| Crystal | Space group | System | Theory | Remark | Result |
|---|---|---|---|---|---|
| hydroxylated monoclinic HfO2(-111), with 2.3 terminal OH and 2.3 bridging OH per nm² | - | band of the bend of OH bonded to two Hf (the higher in wavenumber of 2 such; 2 modes per cell) at the reacting site before the step O-H* + SiCl4 → O-SiCl3* + HCl, 1.3 nm² cell | GGA-PBEsol | such values missed their lab check in r2SCAN+rVV10 | intensity-weighted mean harmonic frequency 1139 cm-1 |
| low-k organosilicate glass (SiCOH) with a 1:1 CH3:Si ratio (Si22C22O33H66 supercell) | - | reaction Si-O + CH3OH → Si-OCH3 + H-O of one molecule with one Si-O bond, for one 1.63 Å Si–O bond selected for low product energy, attacked Si coordinated by 4 O, leaving O by 2 Si, Si–O–Si angle 128° | transition-state theory on r2SCAN+rVV10 | not checked against measurements; the glass is a bond-switching model; no tunnelling or back reaction | lg A at 25 °C (prefactor A in s⁻¹, incl. ZPVE contribution) 13.8; decadic logarithm of the rate coefficient in s⁻¹ for a molecule in the site neighbouring the bond at 400 °C -0.3; decadic logarithm of the rate in s⁻¹, normalised per bond, with the dissolved molecules in equilibrium with 1 bar of gas at 400 °C -8.9; lg A at 400 °C (prefactor A in s⁻¹, incl. ZPVE contribution) 12.9; decadic logarithm of the rate coefficient in s⁻¹ for a molecule in the site neighbouring the bond at 900 °C 5.1; decadic logarithm of the rate in s⁻¹, normalised per bond, with the dissolved molecules in equilibrium with 1 bar of gas at 900 °C -3.4 |
| the gas-phase dissociation CrCp(NH2)⁻ → CrCp + NH2⁻ | - | - | ωB97M-V//ωB97X-D3(BJ) | not checked against measurements | energy of dissociation at 0 K 3.28 eV |
| zinc blende Al0.67Sc0.33N with Ca on 8.33% of the cation sites and Si on 8.33% of the cation sites | - | stress-free, one quasi-random Al24Sc16Si4Ca4N48 cell | r2SCAN+rVV10 | not checked against measurements | relative energy (wurtzite phase = 0) 88.6 meV per formula unit |
| amorphous-phase MgAl2O4 | - | one H2O molecule, lowest-energy solute site in one amorphous cell, centred 1.96 Å from the nearest atom of the solute-free host, minimum solute–host separation r(H–O) = 1.49 Å | PBE0-D3(BJ) on r2SCAN+rVV10 geometries | not checked against measurements; a learned potential made the glass; for the intact gas, which may also react with the glass | E_sol (vs. free gas, < 0 if bound) -0.44 eV |
| otherwise H-passivated (110) surface of Si | - | band of the antisymmetric Si-H stretch of SiH3 bonded to Ge (one mode per cell) at the reacting site after the step SiH4(g) → SiH3* + H* (at two bonded surface atoms (bare Ge and bare Ge)), supercell cross-section 1.3 nm² | r2SCAN+rVV10 | not checked against measurements; the product may have lower forms | out-of-plane IR intensity per cell 0.4 km/mol |
| 4H-carborundum | - | vacancy-S pair (V_Si–S_C), 4H polytype, charge +1, spin 3/2, on the hexagonal site of Si and the quasi-cubic site of C, about Cs symmetry, nucleus: S with 3 Si at 2.19 to 2.20 Å, part of the defect, 3.01 Å from the atom with the most spin | PBEsol on HSE06 geometries | a state with opposed spins is lower; the ground state is unsure | quadrupole coupling constant (QCC) eQV_zz/h for sulfur-33 5.89 MHz; spin density integrated over the atom's Voronoi cell 0.120 electrons |
| perovskite (SrTiO3)_8 containing 4 Sr-site Ba and 4 Ti-site Hf | - | one SQS, relaxed to zero stress, SG Cc, axes pseudocubic with a ≤ b ≤ c, single-domain state at 0 K, constant-strain | r2SCAN+rVV10 with PBEsol's Born charges and ε∞ | this method missed its lab check; omits the quantum motion that keeps real SrTiO3 non-polar | orientationally averaged static dielectric constant 49.5; ε_a(0) 55.3; static permittivity in the b direction 46.7; static dielectric constant along c 46.7 |
| β-Si3N4(10-10) with 4.5 NH2 and 4.5 NH per nm² | - | band of the bend of NH bonded to Hf and Si (one mode per cell) at the reacting site after the step N-H* + HfCl4 → N-HfCl3* + HCl, 1.3 nm² cell | r2SCAN+rVV10 | the product may have lower forms | band composition (share of the assigned motion) 74 % |
| Cd substituting for Ti at the (11-21)[1-100] symmetric tilt grain boundary in hcp Ti | - | one Cd atom per 0.25 nm² of GB area, tension normal to the GB at 0 K, lateral lattice parameters fixed, 36-site bicrystal, minimum width 5.1 Å, GB spacing 13 Å | r²SCAN | a lower structure of the boundary may exist; the cell's two boundaries interact; the boundary hardly binds this guest, so it's unlikely to reach this coverage; a lower magnetic state may have been missed | ½(σ_xx + σ_yy) at peak σ_zz, z along the loading normal, tension positive 8.8 GPa; boundary shear stress at the highest normal stress 0.2 GPa |
| the aqueous oxidation of the Si-C bond of Si(OH)F2-CH2SiH3 (a cluster model of SiC or SiCO) by peracetic acid | - | 3 further explicit waters, etchant at 1 mol/L, multistep oxidation | ωB97M-V/C-PCM//B3LYP-D4 | this method missed its lab check; in ωB97M-V/SMD it lies below a neighboring minimum, so is no barrier from that side | free energy of TS1 (Si–O formation with H transfer) relative to the isolated reactants at 25 °C 61.7 kJ mol⁻¹ |
| a-GaZnO (Ga:Zn = 2:1) | - | O atom (bonded to 2 Ga and 1 Zn at 1.84 to 2.04 Å), undefected host, quenched structure no. 7 | r²SCAN | such values missed their lab check; a learned potential made the glass | NQCC C_Q for ¹⁷O 5.29 MHz; asymmetry parameter η of the electric field gradient tensor 0.49 |
| the aqueous equilibrium [Co(SO4)(H2O)5]⁺ + SO4²⁻ ⇌ [Co(SO4)2(H2O)4]⁻ + H2O | - | ligand, in any protonation state: sulfate | ωB97M-V/SMD//B3LYP-D4 with 12 explicit outer waters | this method missed its lab check; the method's mean absolute error on like measurements is 2.5 log units | binding constant expressed as log10 K at 25 °C 3.9; standard reaction Gibbs energy at 25 °C -22.4 kJ mol⁻¹ |
| the transition state of the gas-phase ligand exchange TaH3Cl2 + SiH4 → TaH4Cl + SiH3Cl | - | singlet path | ωB97X-D3(BJ) | - | absolute frequency of the imaginary mode 269 cm-1; length of the extra tantalum-silicon bond connecting the two reaction partners 2.66 Å; Ta–Si Mayer BO (additional inter-reactant bond) 0.40; length of the extra tantalum-hydrogen bond connecting the two reaction partners 2.11 Å; Ta–H Mayer BO (additional inter-reactant bond) 0.20; Hirshfeld partial charge summed over the first reactant's atoms -0.15 e |
| vacuum-separated ZrO2 (001) slab containing 6 cation layers and constructed from the monoclinic structure (space group P21/c) | - | 2×1 surface cell, unpassivated surfaces, 2 N_O and 1 V_O per 54 Å² supercell, dopants in the next-to-outermost cation layer | r2SCAN on r2SCAN+rVV10 geometries | not checked against measurements; includes a move of the O vacancy to the surface | energy to dissolve nitrogen, consuming NH3 and producing H2O 2.903 eV per N; doping-induced change in the vacuum level difference (dopant-side surface minus opposite surface) -1.24 eV |
| (110) NiF2 | - | reaction Ni(TMEDA)* + 2 F* → Ni vacancy + NiF2(TMEDA)(g) (TMEDA = tetramethylethylenediamine) at a top Ni atom (originally bonded to 5 F), 1.20 nm^2 surface supercell | ωB97M-V//r2SCAN+rVV10 | not checked against measurements; another spin state is close in energy | E_des of the etch product 6.40 eV |
| gaseous Te(NHMe)(NEtMe) | - | name: (ethylmethylamido)(methylamido)tellurium | G0W0@ωB97X-D3(BJ)//ωB97X-D3(BJ) | not checked against measurements | E_B of occupied level 8 (numbered from the HOMO, degenerate levels grouped) 14.3 eV; E_B of occupied level 9 (numbered from the HOMO, degenerate levels grouped) 14.8 eV; E_B of occupied level 10 (numbered from the HOMO, degenerate levels grouped) 15.7 eV; E_B of occupied level 11 (numbered from the HOMO, degenerate levels grouped) 16.3 eV; E_B of occupied level 12 (numbered from the HOMO, degenerate levels grouped) 18.4 eV; E_B of occupied level 13 (numbered from the HOMO, degenerate levels grouped) 20.2 eV |
| gallium(III) nitride (GaN) | - | Mn-Ca pair (Mn_Ga–Ca_Ga), charge +1, spin 1, about Cs symmetry, nucleus: Ga with 4 N at 1.92 to 2.02 Å, 3.17 Å from the atom with the most spin, mean of 2 alike | HSE | - | ⁶⁹Ga quadrupolar coupling constant C_Q 23.2 MHz; η_Q 0.27; spin density integrated over the atom's Voronoi cell 0.008 electrons; s-orbital spin population in the atom's PAW sphere 0.003 electrons; spin-up minus spin-down p occupation in the atom's PAW sphere 0.006 electrons |
| Li and Hf co-doped wurtzite AlN (12.5% and 25% of cation sites, respectively) | - | 0 GPa, one Al30Hf12Li6N48 quasirandom supercell, spatially uniform +P to −P switching through P6_3/mmc | r²SCAN | not checked against measurements | polarization switching barrier 47.4 meV per formula unit; energy offset of the reversed-polarization state from the starting state, without dopant migration 0.0 meV per formula unit; c-axis spontaneous polarization, half the polarization change on switching 103.0 μC cm⁻² |
| one Xe atom on free-standing graphene with a six-atom hole (one ring) | - | at the vdW adsorption minimum | rev-vdW-DF2 on r2SCAN+rVV10 geometries | - | size of the largest atomic magnetic moment antiparallel to the main moment, integrated over its PAW sphere 0.52 Bohr magnetons; μ_max (PAW sphere) 0.52 Bohr magnetons |
| amorphous InGaZnO4 with 6.9 OH per nm² | - | band of the O-H stretch of hydrogen-bonded OH bonded to two Zn (one mode per cell) at the reacting site after the step O-H* + WF6 → O-WF5* + HF, 1.2 nm² cell | rev-vdW-DF2 | one small patch, and a learned potential made the glass; the product may have lower forms | average bond length for the stretching mode 0.979 Å |
| pre-reaction complex for the gas-phase abstraction reaction Nb(CH3)3Cl2 + SiCl3 → Nb(CH3)3Cl + SiCl4 | - | multiplicity = 2 | ωB97X-D3(BJ) | - | relative entropy at 298 K and 1 bar (vs. separated reactants) -147.8 J/(mol K); Hirshfeld partial charge summed over the first reactant's atoms 0.00 e; sum of atomic spin populations over the first reactant 0.05 |
| isolated (01-11)-oriented La2O3 film with 6 cation layers, taken from the hexagonal P-3m1 structure | - | peroxide-capped faces, 2 added O per face per 55 Å² cell, 2×1 periodicity, orientation indexed to a = 3.9 Å, b = 3.9 Å, c = 6.1 Å | r2SCAN+rVV10 | not checked against measurements; the k-mesh can miss a band edge | EA (bulk band edge, mean of both faces) 1.94 eV |
| Sn at the Σ5 (310)[001] symmetric tilt grain boundary in bcc W | - | substituting on the most open W site, one solute atom per 0.79 nm² | r²SCAN | this method missed its lab check | energy of the segregated solute minus that of the solute on a substitutional site in bulk W -1.03 eV |
| reaction SiH3CH3* → CH3* + SiH3* on Ni-terminated δ-Ni2Si(100) (axes b < a < c) precovered with 2.9 PF3 per nm² | - | cell cross-section 1.05 nm^2 | harmonic transition-state theory on rev-vdW-DF2 | this method missed its lab check on clean surfaces' barriers; the layer rearranges into a higher form than its reference, and a lower one may exist; the barrier may be too high, as the path starts above the reactants' lowest state | log10(k_rev/s⁻¹) at 300 °C, per site at unit coverages 1.6 |
| BaZrO3 in the perovskite structure with 1 H_i and 1 Zr-site Ga per 8 f.u. | - | unstressed, most stable arrangement identified, Pm space group | HSE06 on r2SCAN+rVV10 geometries | not checked against measurements; its symmetry isn't settled | computed bandgap 4.70 eV |
| the Σ3 (110) twist grain boundary in fcc Au | - | - | RPBE | the same calculation in r2SCAN missed its lab check | E_GB 0.238 J/m² |
| a-GaZnO (Ga:Zn = 1:1) | - | Zn atom (neighbours O at 1.95, 1.98, 2.06, 2.10 and 2.44 Å; nearest metal Zn at 2.98 Å; 3.72 Å from the defect) at interstitial H (charge +1; as a hydroxyl; nearest metals Ga at 2.4 Å, Ga at 2.5 Å, Ga at 2.6 Å, Zn at 2.9 Å and Zn at 3.1 Å) | LAK ΔSCF on r2SCAN geometries | not checked against measurements; a learned potential made the glass; includes a lasting rearrangement of the glass; without the cell's charged background, about 0.2 eV higher per unit of positive charge | Zn 2p core-level shift (CLS) from the mean Zn binding energy in the pristine film -0.02 eV |
| cubic Y2O3 | Ia-3 | Bi on Y's site, charge -3, spin 1/2, on the Y site with 6 O at a mean 2.28 Å, about C1 symmetry, nucleus: O with 3 Y at 2.20 to 2.26 Å and 1 Bi at 2.36 Å, 2.36 Å from the atom with the most spin | HSE | this charge is never the stable one | ¹⁷O A-tensor eigenvalue of smallest magnitude -7.74 MHz; ¹⁷O principal hyperfine coupling constant (middle by magnitude) -9.41 MHz; oxygen-17 hyperfine interaction tensor eigenvalue farthest from zero -31.9 MHz; core spin-polarisation contribution to A_iso(¹⁷O) 5.61 MHz |
| amorphous-phase As2Se3 | - | one triplet O2 molecule, bottleneck geometry for a single cell: centre to nearest atom of the empty glass 2.51 Å, shortest guest–glass separation O···As 2.64 Å | r2SCAN+rVV10 | not checked against measurements; a learned potential made the glass; the search can miss sites where the gas takes an electron or reacts; what the saddle joins is unconfirmed; the barrier is only a lower bound for its path | permeation barrier (highest point on the lowest-barrier path through the glass, relative to the free gas) 0.86 eV; diffusion energy barrier ΔE_diff (top of the easiest pathway through the glass, with the lowest-energy site as zero) 0.98 eV; ZPVE contribution to the permeation energy barrier 0.03 eV |
| CoCl2(10-14) with an extra CoCl2 formula unit | - | reaction Co* + Cl* + HNMe2(g) → Co(NMe2)* + HCl(g) at the added Co atom (originally bonded to 4 Cl), 1.49 nm^2 surface supercell | HSE06-D3(BJ)//r2SCAN+rVV10 | not checked against measurements | energy change on ligand uptake 0.49 eV |
| non-crystalline In–Ga–Zn oxide with [In]:[Ga]:[Zn] = 3:1:1 | - | In atom (with a share of the trapped electrons; neighbours O at 2.12, 2.17 and 2.33 Å; nearest metal Zn at 2.62 Å; 2.9 Å from the defect) at interstitial H (charge -1; as a hydroxyl; nearest metals Zn at 2.5 Å, Ga at 2.7 Å, In at 2.7 Å, Zn at 2.7 Å and In at 2.9 Å) | HSE06 ΔSCF on r2SCAN geometries | not checked against measurements; a learned potential made the glass; it may ionize in a larger cell; metals trap two of the electrons, and in HSE06 such forms are almost never as stable as charge +1; without the cell's charged background, about 0.2 eV higher per unit of positive charge | In 3d core-level shift (CLS) from the mean In binding energy in the pristine film -0.68 eV |